Calculated properties

CaFeRhP2 (I-4m2) by PBEsol+DMFT → maximum PM-phase persistent d-shell moment 0.414 Bohr magnetons, highest instantaneous on-site magnetic moment of the d electrons 1.739 Bohr magnetons, quasiparticle mass renormalization 1.359
VNi (P4/mmm), +1% uniaxial deformation along [001], cell otherwise fixed by PBEsol+DMFT → maximum PM-phase persistent d-shell moment 0.245 Bohr magnetons, highest instantaneous on-site magnetic moment of the d electrons 1.915 Bohr magnetons, quasiparticle mass renormalization 1.402
Fe2Co2Al3Si (P4/mmm), +2% uniaxial strain along [001], other dimensions held by PBEsol+DMFT → maximum PM-phase persistent d-shell moment 0.477 Bohr magnetons, highest instantaneous on-site magnetic moment of the d electrons 1.682 Bohr magnetons, quasiparticle mass renormalization 1.579
HMnOI (Cmc21) by PBEsol+DMFT → maximum PM-phase persistent d-shell moment 4.884 Bohr magnetons, highest instantaneous on-site magnetic moment of the d electrons 4.895 Bohr magnetons